| Compound | Space group | Method | Remark | ΔE_f [eV per atom] |
|---|---|---|---|---|
| CrMo2S2Se4 | P3m1 | rVV10 | not the ground state; doubtful | -0.60 |
| Pt12AlSi3 | P4/mmm | mBEEF | - | -0.52 |
| Ta-Ru-Co-Al compound TaRu5CoAl5 | I-4m2 | DFT (PBEsol) | - | -0.66 |
| Hf-Ru-Ni compound Hf2Ru3Ni4 | C2/m | optPBE-vdW | doubtful: it includes the strain energy of another functional's geometry | -0.26 |
| bismuth vanadium fluoride BiVF6 | R-3 | hybrid DFT (HSE06) | - | -2.92 |
| V-Ru-Ir compound V5Ru4Ir | P4/mmm | DFT (r2SCAN) | - | -0.30 |
| Ni-In compound NiIn4 | I4/mmm | DFT (PBEsol) | - | -0.01 |
| zirconium niobium chromium nitride ZrNb3CrN5 | Imm2 | SevenNet-l3i5 (machine-learned potential) | - | -0.95 |
| NaLiCuF6 | P-31c | BLYP | doubtful: it includes the strain energy of another functional's geometry | -2.16 |
| Ga3As2Sb | Immm | MACE-MPA-0 (machine-learned potential) | - | -0.03 |
| MoNiCuAl | P4mm | DFT (PBEsol) | - | -0.18 |
| tetragonal yttrium disilicide | - | RPA@r2SCAN | - | -0.52 |